hybrid DFT (HSE06) predicts that AlAg₂Ti (Fm3̄m) has a D(E) averaged from about 0.2 eV below to about 0.2 eV above E_F of 0.398 states/eV per atom, a mean Fermi velocity ⟨v_F⟩ of 5.657 10⁵ m/s, a Hill shear modulus of 32.19 GPa, a Hill-averaged Young's modulus of 88.83 GPa, a second-order elastic constant C11 of 132.1 GPa and a second-order elastic constant C12 of 118.7 GPa.

rev-vdW-DF2 predicts that ordered Zr₃In₀.₅Ga₀.₅ (Pm3̄) has a D(E) averaged from about 0.2 eV below to about 0.2 eV above E_F of 1.162 states/eV per atom.

DFT-PBEsol gives Ga₂Zn₂Pt₂Ag (R3̄m) a D(E) averaged from about 0.2 eV below to about 0.2 eV above E_F of 0.273 states/eV per atom, a Hill shear modulus of 45.15 GPa, a Hill-averaged Young's modulus of 122.3 GPa, a second-order elastic constant C11 of 231.0 GPa, a second-order elastic constant C12 of 141.6 GPa and a second-order elastic constant C13 of 82.13 GPa.

hybrid DFT (HSE06) predicts that Zn₄Si (I4/m) has a D(E) averaged from about 0.2 eV below to about 0.2 eV above E_F of 0.276 states/eV per atom.

BEEF-vdW gives AuBiIn (F-43m) a D(E) averaged from about 0.2 eV below to about 0.2 eV above E_F of 0.661 states/eV per atom and a mean Fermi velocity ⟨v_F⟩ of 7.750 10⁵ m/s.

DFT-PBEsol predicts that AgAuPdSr (I4̄m2) has a D(E) averaged from about 0.2 eV below to about 0.2 eV above E_F of 0.254 states/eV per atom, a mean Fermi velocity ⟨v_F⟩ of 8.511 10⁵ m/s, a Hill shear modulus of 22.71 GPa, a Hill-averaged Young's modulus of 62.41 GPa, a second-order elastic constant C11 of 95.38 GPa and a second-order elastic constant C12 of 72.54 GPa.

optB88-vdW gives TaNb2Mo3Al2 (C2) a D(E) averaged from about 0.2 eV below to about 0.2 eV above E_F of 0.945 states/eV per atom.

HISS+SOC predicts that Hf4GaC2Se (P-6m2) has a D(E) averaged from about 0.2 eV below to about 0.2 eV above E_F of 0.152 states/eV per atom.

optB88-vdW gives BaSrPd2As2 (P-3m1) a D(E) averaged from about 0.2 eV below to about 0.2 eV above E_F of 0.778 states/eV per atom.

WC gives Zn₂Pd (Fm3̄m) (lattice fixed to that of PdAl₂) a D(E) averaged from about 0.2 eV below to about 0.2 eV above E_F of 0.312 states/eV per atom and a mean Fermi velocity ⟨v_F⟩ of 10.89 10⁵ m/s.

hybrid DFT (HSE06) predicts that Zr₂Ge (I4/mcm) has a D(E) averaged from about 0.2 eV below to about 0.2 eV above E_F of 0.403 states/eV per atom.

TASK gives Ge5Si2C (P3m1) (+1.5% uniaxial strain along [11-20]) a D(E) averaged from about 0.2 eV below to about 0.2 eV above E_F of 0.054 states/eV per atom.

DFT (LDA) predicts that RhB (Immm) has a D(E) averaged from about 0.2 eV below to about 0.2 eV above E_F of 0.455 states/eV per atom and a mean Fermi velocity ⟨v_F⟩ of 3.646 10⁵ m/s.

DFT (r2SCAN) predicts that CdPdNiIn (F-43m) (on the lattice of MgPdNiIn) has a D(E) averaged from about 0.2 eV below to about 0.2 eV above E_F of 0.432 states/eV per atom, a mean Fermi velocity ⟨v_F⟩ of 8.292 10⁵ m/s, a maximum site-projected spin moment of 0.000 Bohr magnetons, a ħω_p (directional average) of 7.313 eV and a ρ_0λ averaged over transport directions of 8.056 10⁻¹⁶ Ω m².

hybrid DFT (HSE06) gives TaAl (P4/nmm) a D(E) averaged from about 0.2 eV below to about 0.2 eV above E_F of 0.435 states/eV per atom and a mean Fermi velocity ⟨v_F⟩ of 6.484 10⁵ m/s.

hybrid DFT (HSE06) predicts that TiNbCN (R3m) has a D(E) averaged from about 0.2 eV below to about 0.2 eV above E_F of 0.273 states/eV per atom and a mean Fermi velocity ⟨v_F⟩ of 7.601 10⁵ m/s.